Simulation summary

At the r2SCAN level, a (100) film of ZrVSb (about 8 Å thick (on the ordered crystal's own axes), with Bi for the outermost Sb) (remark: doubtful) shows a calculated energy gap of 0.00 eV.
At the r2SCAN level, a (100)-oriented BaScSn surface (P4/nmm, tetragonal) (7.4 Å slab) shows an electronic DOS in a window of about ±0.2 eV centered on the Fermi energy of 1.332 states/eV per atom.